Calculated properties

| formula | symmetry | functional | result |
|---|---|---|---|
| monoclinic Ag2InGaTe2Se2 | Pc | hybrid DFT (HSE06) | calculated smallest valence-to-conduction band separation at the same k-point 1.27 eV |
| ZnGa4P4S | Imm2 | r²SCAN+rVV10 | cell volume per atom 20.0 A^3/atom |